Calculated properties

Compound & Space group & Method & Result \\
\hline
tetragonal Al$_2$Au$_2$La & #129 & r²SCAN & crystallographic density D$_x$ 9.39 g cm⁻³; formation energy ΔE$_{cp}$ relative to the most competing phases -43 meV/atom; cohesive energy of the solid 4.41 eV per atom; DOS at the Fermi level 0.54 per eV per atom \\
rhombohedral Ag$_3$SF & #161 & r²SCAN & crystallographic density D$_x$ 6.77 g cm⁻³; formation energy ΔE$_{cp}$ relative to the most competing phases 34 meV/atom; cohesive energy of the solid 3.01 eV per atom \\
RbMn7Ge2 & Cmcm & r²SCAN & crystallographic density D$_x$ 4.97 g cm⁻³; cohesive energy of the solid 3.17 eV per atom; DOS at the Fermi level 0.448 per eV per atom \\
orthorhombic RhBO$_3$ & #62 & r²SCAN & crystallographic density D$_x$ 5.75 g cm⁻³; formation energy ΔE$_{cp}$ relative to the most competing phases 75 meV/atom; cohesive energy of the solid 5.71 eV per atom \\